With r²SCAN+rVV10, we obtain for the reaction CH3* + H* → CH4(g) (recombinative desorption) at the two atoms of one dimer (In-CH3 and P-H) on otherwise clean InP(001)-2×4 with mixed dimers (2.77 nm² cell) (remark: this method missed its lab check on barriers) an activation barrier of 1.54 eV and an E$_a$,rev (from adsorbed products) of 1.78 eV. Calculations on A15 Mo$_3$Ge (after r2SCAN structural relaxation) with HSE06 yield a product of bulk resistivity and electron mean free path, ρ₀λ, for constant mean free path of 9.43 ×10⁻¹⁶ Ω m². With r²SCAN+rVV10, we obtain for wurtzite GaN alloyed with Zn and Ta at 33.3% and 16.7% of the cation sites, respectively (0 GPa, one Ga$_{24}$Zn$_{16}$Ta$_8$N$_{48}$ quasirandom supercell, spatially uniform +P to −P switching through P6_3/mmc) (remark: this method missed its lab check; real films switch at far lower fields) an intrinsic coercive field from the maximum slope of the switching path, forward of 17.5 MV/cm and an intrinsic switching field from the maximum slope of the energy path, backward of 21.2 MV/cm. With r²SCAN+rVV10, we obtain for one Ar atom in Si$_2$N$_2$O in non-crystalline form (at one cell's bottleneck, in a ring of 6 Si, 5 N and 1 O atoms, centred 1.82 Å from the nearest atom of the undisturbed glass, closest contact Ar to N 2.39 Å, at the transition state) (remark: a learned potential made the glass) a guest harm. vib. freq. (highest, glass fixed) of 390 cm^-1 and a rigid-host harmonic frequency ω of guest mode 2 (in descending order of frequency) of 240 cm^-1. Calculations on P42/nmc tetragonal HfO$_2$, Y on 18.8% of cation sites, compensating O vacancies on 4.69% of O sites (stress-free, Hf$_{26}$Y$_6$O$_{61}$ SQS supercell, one configuration) with LDA (remark: the tetragonal cell is distorted, and is tetragonal only on average; nearer to cubic than to tetragonal) yield a shortest axis of the pseudocubic unit cell of 5.056 angstrom, an intermediate pseudocubic lattice parameter of 5.069 angstrom and a pseudocubic long-axis length of 5.082 angstrom. With HSE06 on r²SCAN+rVV10 geometries, we obtain for wurtzite GaN with Er on 16.7% of the cation sites (stress-free, one quasi-random Ga40Er8N48 cell, uniform polarization reversal through the layered hexagonal structure) (remark: 4f levels left out) a theoretical energy gap (at the transition state) of 2.35 eV. Calculations on Ni on C's site in C (Fd-3m) (net spin 2 μB at charge 0 and 3 μB at charge -1) with DD-r²SCAN (remark: the spin is unsure) yield a ΔQ (0/-1) of 0.81 amu^½ Å and a maximum atomic displacement between charge states 0 and -1 of 0.08 angstrom. With ωB97M-V//ωB97X-D3(BJ), we obtain for gaseous YCl(OiPr) (name: chloro(isopropoxo)yttrium) (remark: not checked against measurements) a first adiabatic ionization energy of 5.84 eV. Calculations on the gas-phase dissociation BCl(AsH3)⁺ → BCl⁺ + AsH3 with ωB97M-V//ωB97X-D3(BJ) (remark: not checked against measurements) yield a D(0 K) of 2.56 eV. With r2SCAN, we obtain for an In atom (with a share of the trapped electrons; neighbours O at 2.13, 2.17 and 2.25 Å; nearest metal In at 2.95 Å; 1.88 Å from the defect) at an O vacancy holding one H (charge -1; as H on metal; the missing O was bonded to 3 In and 1 Zn; nearest metals In at 1.9 Å, In at 2.2 Å, In at 2.2 Å, In at 2.4 Å and Zn at 2.9 Å) in amorphous In-Ga-Zn oxide (In:Ga:Zn = 4:2:3) (remark: such values missed their lab check, which had only other elements; a learned potential made the glass; it may ionize in a larger cell; metals trap two of the electrons, and in HSE06 such forms are almost never as stable as charge +1) a nuclear quadrupole interaction constant C_Q(¹¹⁵In) of -220 MHz and a quadrupole asymmetry parameter η of 0.63. Calculations on an In atom (bonded to 6 O; 3.60 Å from the defect) at interstitial H (charge -1; as H on metal; nearest metals Zn at 1.7 Å, Zn at 1.7 Å, In at 3.0 Å, In at 3.2 Å and Ga at 3.3 Å) in amorphous In-Ga-Zn oxide (In:Ga:Zn = 3:1:2) with LAK on r²SCAN geometries (remark: such values missed their lab check, which had only other elements; a learned potential made the glass; the structure isn't a minimum in HSE06; usually not the lowest form at this charge; includes a lasting rearrangement of the glass) yield a nuclear quadrupole interaction constant C_Q(¹¹⁵In) of -110 MHz. Calculations on the Al adatom on Al-terminated D513 Cu2Al3(0001) (ideal cut) with r2SCAN (remark: not checked against measurements; another, rearranged cut of this plane is lower; this ideal face wouldn't be stable in equilibrium) yield an effective formation energy, measured from the perfectly stoichiometric bulk crystal at 300 °C of -0.05 eV.